[PBE] AlGaO₃ (space group Cm), under +1.2% shear between [001] and [010]: hole mass (harmonic mean over directions) = 3.617 m_e, energy relative to the unstrained cell = 0.227 meV/atom, shear stress = 0.595 GPa
[PET-OMat-S (machine-learned potential)] AlNiCoTi (space group P4mm): volume = 12.7 Å³ per atom
[PBE+U] Mn₃MoCsO₉ (space group P6̄c2): largest spin moment on one atom = 3.500 μB
[SevenNet-l3i5 (machine-learned potential)] Cu2AlB2 (space group Cmmm): lowest optical phonon at the zone centre (negative if imaginary) = 52.71 cm⁻¹
[PBE] Co₈TiNb₂Ta (space group P3m1): volume = 12.6 Å³ per atom
[LDA] Sn₂TeS (space group P4/mmm): volume = 27.1 Å³ per atom
[PBE] Ga₃InO₆ (space group Cm), +1.5% strain applied along the [010] axis: energy relative to the unstrained cell = 1.723 meV/atom, uniaxial stress, positive in tension = 3.226 GPa
[GW (G₀W₀@PBE)] WMoSe2Te2 (space group P3m1), -1.5% biaxial strain in the (0001) plane, other dimensions held: theoretical smallest direct gap = 1.613 eV
[mBJ] BiLi₆CsO₆ (space group R3̄m): mean electron effective mass = 0.56 electron masses
[LDA] W₃TaS₂Se₆ (space group Pm), +0.75% strain applied along the [001] axis: volume = 19.3 Å³ per atom
[PET-MAD-S 1.6 (machine-learned potential)] TaFeSe₄, free-standing 2D crystal, +3.6% uniaxial strain along the shortest lattice vector: lowest optical phonon at the zone centre (negative if imaginary) = 68.22 cm⁻¹
[PBE+U] Mn₂Ni₂BaO₈ (space group R3̄): net magnetic moment = 0.00 μB per atom
[PBEsol] MoCrCN (space group P3m1), +2% (0001) biaxial strain, out-of-plane dimension fixed: mean distance to the nearest neighbour = 1.891 Å, shortest distance from Cr to its first shell of neighbours = 1.834 Å, longest distance from Cr to its first shell of neighbours = 1.911 Å
[HSE03] In₂PAs (space group R3m): theoretical band gap = 0.42 eV
[PBE+D3(BJ)] HgMg₃O₄ (space group Cmmm) (remark: without LO-TO splitting): highest zone-center phonon frequency = 567 cm⁻¹
[vdW-DF-C09] WO3 (space group Pm-3m), -3% uniaxial strain along [110], other dimensions held (remark: doubtful): mean electron effective mass = 0.22 electron masses [measured: unstrained WO3 (P21/c): electron mass = 0.9 m_e (298 K, approximate value)]
[GW (G₀W₀@PBE)] AlInN₂ (space group P3m1): theoretical smallest direct gap = 1.709 eV [measured: Al0.5In0.5N (alloy, wurtzite, P63mc): optical gap = 2.56 eV (film, sputtered on sapphire, degenerate n-type 10^20-10^21 cm-3, Burstein-Moss shifted)]
[PBE+D3(BJ)] Cu₂Sn₃CdO₆ (space group P4mm), (001) biaxial strain, ε = -2.25%: volume = 14.5 Å³ per atom
[PBE] BaSrZrSnO6 (space group F-43m): volume = 14.8 Å³ per atom
[r2SCAN] Ga₂InAs₂Sb (space group Imm2), (001) biaxial strain, ε = -1%: energy relative to the unstrained cell = 1.606 meV/atom, mean in-plane stress, positive in tension = -0.983 GPa
[PBE0@PBE] Ta₂O₅ (tantalum pentoxide) (space group Cmmm): theoretical band gap = 4.65 eV [measured: Ta2O5 (phase not stated): band gap = 3.9 eV]
[SevenNet-0 (machine-learned potential)] Zn₃Ni₄Si₃ (space group Pm): shear modulus (Hill average) = 36.84 GPa, Young's modulus (Hill average) = 101.4 GPa
[LAK] Ga6N5As (space group Cm): density of states within about 0.4 eV of the Fermi level = 0.033 states/eV per atom
[PBE] TaMn (space group Cmmm): density of states at the Fermi level = 0.997 states/eV per atom, mean Fermi velocity = 4.062 10⁵ m/s, spin polarisation near the Fermi level = 39.58 %, largest spin moment on one atom = 0.844 μB
[PBE+U] Co₂OF₃ (space group Imma): net magnetic moment = 0.17 μB per atom
[AM05] Cu2ScGaO4 (space group P-3m1): volume = 11.8 Å³ per atom
[PBEsol] Ag2H2OSe (space group Pm), +4.5% shear strain between [010] and [100]: mean distance to the nearest neighbour = 1.566 Å, shortest distance from Ag to its first shell of neighbours = 2.170 Å, longest distance from Ag to its first shell of neighbours = 2.366 Å
[PBE] Mn₂OS (space group P6̄m2), P = 10 GPa: volume = 10.6 Å³ per atom
[PBEsol+U] Al₂CaSrO₆ (space group P4/mmm), keeping the SrCaFe₂O₆ lattice: theoretical band gap = 0.00 eV
[PBEsol] NiWSi (space group Amm2), P = 6 GPa: longest distance from Ni to its first shell of neighbours = 2.743 Å, change in volume = -2.090 %
[r2SCAN] defect chalcopyrite cadmium gallium selenide, -3% (001) biaxial strain, out-of-plane dimension fixed: theoretical smallest direct gap = 2.027 eV [measured: unstrained CdGa2Se4 (I-4): smallest direct gap = 2.43 eV (direct, optical absorption)]
[HSE06@PBE] InY₂BN₄ (space group Cm): theoretical smallest direct gap = 1.137 eV